First-principles data

Task: estimate the PBE0-D3(BJ)//ωB97X-D3(BJ) result for the product adduct in the gas-phase ligand-exchange reaction of Co(CH2CHCH2)(CO)3 with SiH(CH3)3 to give CoH(CO)3 and Si(CH2CHCH2)(CH3)3 (2S+1 = 1) (remark: not checked against measurements).
Answer: ΔH_298 with respect to the isolated reactants -33.1 kJ mol⁻¹

Task: estimate the HSE06 on r²SCAN geometries result for a metal with a share of the trapped electrons at an O vacancy holding one H (charge -1; with two electrons trapped on metals) in amorphous indium gallium zinc oxide with an atomic ratio of In:Ga:Zn = 3:1:1 (remark: such values missed their lab check, which had only other elements; a learned potential made the glass; most sites may ionize in a larger cell; some sites include a lasting rearrangement of the glass; most sites are probably less stable than at charge +1).
Answer: absolute value of C_Q(¹¹⁵In), averaged over the 3 sites with 5-fold oxygen coordination 148 MHz

Task: estimate the HISS result for In on the As site near the interface of HfO2 on In-terminated InAs(001) (5.0 Å into the InAs from interface 2, the lower cation-terminated (001) face of InAs against HfO2, at a site bonded to 4 In) (remark: one site in one model; includes a wider rearrangement of the stack; its depth differs with its charge; the same calculation in HSE06 missed its lab check).
Answer: +4/+1 CTL relative to the InAs VBM 0.03 eV

Q: What does G0W0@ωB97X-D3(BJ)//ωB97X-D3(BJ) give for gaseous Cu(OH)(Me-amd) (name: (N,N'-dimethylacetamidinato)(hydroxo)copper) (remark: not checked against measurements)?
A: The negative of the energy of occupied level 13 relative to vacuum, counted from the highest, degenerate levels grouped is 11.9 eV, the negative of the energy of occupied level 14 relative to vacuum, counted from the highest, degenerate levels grouped is 12.1 eV, the negative of the energy of occupied level 15 relative to vacuum, counted from the highest, degenerate levels grouped is 12.3 eV, the negative of the energy of occupied level 16 relative to vacuum, counted from the highest, degenerate levels grouped is 12.5 eV, the negative of the energy of occupied level 17 relative to vacuum, counted from the highest, degenerate levels grouped is 12.5 eV and the negative of the energy of occupied level 18 relative to vacuum, counted from the highest, degenerate levels grouped is 13.2 eV.